{"compound": "O2Ti", "space_group": "Pnma, orthorhombic", "system": "+3% (001) biaxial strain, out-of-plane dimension fixed", "method": "DFT-PBE", "strain-induced change in total energy [meV atom⁻¹]": 19.02, "average in-plane normal stress (+ tensile, − compressive) [GPa]": 6.416}
{"compound": "α-OPb", "system": "biaxial ε_∥ = -1.5%, (001) plane", "method": "rev-vdW-DF2", "strain-induced change in total energy [meV atom⁻¹]": 3.299, "average in-plane normal stress (+ tensile, − compressive) [GPa]": -1.675}